Crystal; Symmetry; System; Functional; Remark; γ_surf [J/m2]
MoTaB(001) slab; Cmcm; film 6.3 angstroms in thickness; DFT-PBEsol; -; 3.73
Tl2Ag2USe4(010) slab; C2/m; film 6.3 angstroms in thickness; BEEF-vdW; doubtful: it includes the strain energy of another functional's geometry; 0.53
AlIrTcTa(110) slab; F-43m; film 8.7 angstroms in thickness; DFT-HSE06; doubtful: it includes the strain energy of another functional's geometry; 3.15
IrPbNaH6(110) slab; F-43m; film 7.8 angstroms in thickness; optB88-vdW; doubtful: it includes the strain energy of another functional's geometry; 0.40
AlIn4As3Sb2(010) slab; Cm; film 4.4 angstroms in thickness; PET-MAD-S 1.6 (machine-learned potential); -; 0.46
SnAuPd3(001) slab; C2/c; film 9.2 angstroms in thickness; DFT-PBEsol; -; 1.22
Sn2Pb3S3Se2(110) slab; I4mm; film 5.9 angstroms in thickness; PET-MAD-S 1.6 (machine-learned potential); -; 0.10
CsTlF2; C2/m; (010) surface, 8.3 Å film; DFT-PBEsol; -; 0.13
Zn3Cd2S4Se(100) slab; Imm2; film 7.9 angstroms in thickness; optPBE-vdW; doubtful: it includes the strain energy of another functional's geometry; 0.49
RhCaP(110) slab; I41md; film 10.2 angstroms in thickness; r²SCAN+SOC; doubtful: it includes the strain energy of another functional's geometry; 1.12
Zn9Hf2Sc(100) slab; C2/m; film 8.4 angstroms in thickness; DFT-PBEsol; -; 1.61
Mn2B; I4/mcm; (100) surface, 10.0 Å film; PET-OMat-S (machine-learned potential); -; 3.60
Al3Sc2La(110) slab; P4/mmm; film 12.2 angstroms in thickness; DFT-HSE06; doubtful: it includes the strain energy of another functional's geometry; 1.15
Ga3NPAs; Imm2; (010) surface, 5.5 Å film; mBEEF; doubtful: it includes the strain energy of another functional's geometry; 0.79
Ta4Mo3; C2/m; (100) surface, 10.1 Å film; DFT-HSE06; doubtful: it includes the strain energy of another functional's geometry; 3.08
elpasolite CrNaRb2F6(110) slab; -; film 5.9 angstroms in thickness; r²SCAN+rVV10; -; 0.63
HfCu2Ba2S5(010) slab; C2/m; film 7.8 angstroms in thickness; PET-MAD-S 1.6 (machine-learned potential); -; 0.56
Ga4InAs2Sb3(11-20) slab; R3m; film 8.5 angstroms in thickness; DFT (LDA); doubtful: it includes the strain energy of another functional's geometry; 0.63
In4AuSb(11-20) slab; R-3m; film 6.9 angstroms in thickness; DFT-r2SCAN; -; 0.46
HgCdTe2(11-20) slab; P3m1; film 11.5 angstroms in thickness; DFT-HSE06; -; 0.14
In2Y3Sr(110) slab; Pmc21; film 9.3 angstroms in thickness; DFT-r2SCAN; doubtful: it includes the strain energy of another functional's geometry; 1.05
NbW2TiO8(010) slab; Cmm2; film 3.4 angstroms in thickness; DFT (LDA); doubtful: it includes the strain energy of another functional's geometry; 1.54
PdPtTe2Se2(010) slab; P21/c; film 13.0 angstroms in thickness; DFT (LDA); doubtful: it includes the strain energy of another functional's geometry; 0.66
AlAu(101) slab; I4/mcm; film 10.5 angstroms in thickness; DFT-HSE06; doubtful: it includes the strain energy of another functional's geometry; 1.12
GaNiFe2(100) slab; I4/mmm; film 3.5 angstroms in thickness; DFT-r2SCAN; doubtful: it includes the strain energy of another functional's geometry; 1.99
Al5Cu2NiIr2(010) slab; Amm2; film 4.2 angstroms in thickness; DFT-PBEsol; -; 1.70
IrCoPtAl; P4mm; (110) surface, 3.9 Å film; DFT-HSE06; doubtful: it includes the strain energy of another functional's geometry; 2.12
CuNiTe(110) slab; F-43m; film 4.1 angstroms in thickness; DFT (LDA); doubtful: it includes the strain energy of another functional's geometry; 1.00
Sr3GeO; Pnma; (100) surface, 14.2 Å film; DFT-PBEsol; -; 0.62
Au5CuBi4; I4; (110) surface, 12.1 Å film; DFT-r2SCAN; -; 0.44
Al2Cu3Ag(11-20) slab; P3m1; film 6.9 angstroms in thickness; DFT-r2SCAN; -; 1.20
Ni3Co(10-10) slab; R-3m; film 5.6 angstroms in thickness; DFT-HSE06; doubtful: it includes the strain energy of another functional's geometry; 1.58